Calculated properties

When C4H4S2 (P21) is calculated with HSE06+D3, the avg. 1NN shell distance (S site) is 1.497 Å. When orthorhombic F8 Ta1 Tl1 (No. 38) is calculated with DFT (PBEsol), the effective mass of electrons is 0.45 m_0. When trigonal As1 Ga2 P1 (No. 164) is calculated with hybrid DFT (HSE06) (remark: doubtful: it includes the strain energy of another functional's geometry), the E_form is 0.01 eV per atom. When hexagonal Ba1 Rh3 Sn2 (No. 191) ((11-20) in-plane biaxial strain of -3%) is calculated with DFT (r2SCAN), the a-axis lattice constant is 5.986 Å, the cell length c is 3.845 Å, the mass density is 9.249 g/cm^3, the average nearest-neighbor distance ⟨dNN⟩ is 2.725 Å, the min. Ba–1NN distance is 3.393 Å and the longest Ba–neighbour distance in the first coordination sphere is 3.845 Å.